Computed values

We ran r²SCAN on tetragonal LaPt2Al2 [P4/nmm] (non-spin-polarized) and found that its formation energy per atom is -1.20 eV/atom.
When monoclinic copper difluoride [P2_1/c] is calculated with r2SCAN+U, the magnetic moment per atom is 0.00 μ_B/atom.
When tetragonal Sr4Fe3O10 [I4/mmm] is calculated with r²SCAN, the formation energy per atom is -2.39 eV/atom.
We ran phonons alone in r2SCAN, at 300 K on orthorhombic ScPt2In2 [Pmmn] and found that its electronic mean free path ℓ at T = 300 K calculated with r²SCAN is 6.0 nm.
When hexagonal In2TeSe [P-6m2] is calculated with r2SCAN+rVV10, the a-axis lattice thermal conductivity at 300 K (r2SCAN, phonon BTE) is 7.70 W/mK, the lattice thermal cond. κ_latt ∥ b (T = 300 K, r2SCAN, Boltzmann eq.) is 7.70 W/mK, the κL,c(300 K) from DFT (r2SCAN) + phonon BTE is 0.68 W/mK, the κ-weighted median phonon MFP (r2SCAN, BTE, 300 K) is 67.1 nm, the lattice contribution to the thermal conductivity at 300 K (directional average, single isotope per element, r2SCAN + BTE) is 5.45 W/mK and the four-phonon contribution to the total scattering rate of heat-carrying phonons at 300 K (BTE, r2SCAN) is 16.0 %.
We ran HSE on tetragonal MgIn2GeN4 [I-42m] and found that its theoretical band gap is 1.99 eV.
When a (10-10)-oriented surface of hexagonal Zr2SnN [P6_3/mmc] is calculated with GGA-PBEsol, the γ_surf is 1.42 J/m^2.
We ran r²SCAN on a (110)-oriented surface of thiospinel ZnCo2S4 (non-spin-polarized) (remark: may be polar) and found that its γ_surf is 1.09 J/m^2.